Task: estimate the r2SCAN+U result for SrMnWO6 in P6322.
Answer: formation energy per atom -2.5 eV/atom

Q: What does DFT (r2SCAN) give for YGaO2 (yttrium gallium oxide) in R-3m?
A: The formation energy per atom is -2.8 eV/atom.

Q: What does r2SCAN+rVV10 give for Co2TeBr2 in I-4m2?
A: The formation energy per atom is -0.3 eV/atom.

Task: estimate the DFT (r2SCAN) result for MgSiO3 in P63/mmc (non-spin-polarized).
Answer: formation energy per atom -2.8 eV/atom
Experimentally, MgSiO3 (enstatite, Pbca) has a formation enthalpy of -1546.8 kJ/mol (298 K).

Task: estimate the DFT (r2SCAN) result for BaFe2O4 in I41/a.
Answer: formation energy per atom -2.0 eV/atom

Task: estimate the r2SCAN+rVV10 result for Sn2NbSiS6 in P1.
Answer: formation energy per atom -0.7 eV/atom

Q: What does r2SCAN+rVV10 give for La2Yb2Te5 (lanthanum ytterbium telluride) in Pnma?
A: The formation energy per atom is -1.8 eV/atom.

Task: estimate the DFT (r2SCAN) result for ZrGe3 (zirconium germanide) in Pm-3m.
Answer: formation energy per atom -0.1 eV/atom